Calculated properties

- W-on-W(110) thermal ALD, Cp2WH2 pulse then H2O2 pulse, doses: 10 Pa for 2 s then 100 Pa for 10 s, with 5 s purges: a mean-field microkinetic model on RPBE//rev-vdW-DF2 (worse than guessing on published processes) (remark: this model missed its lab check; the precursor already loosens a ligand as it lands; the model has no sink for the precursor's carbon, so any that stays limits growth; saturation is unsure, as dense layers rebuild the surface; no growth of W, with solid W17O47 favoured; that may be false, as this functional puts deposition too far uphill) net per-cycle W growth at 100 °C 0.00 atoms/nm²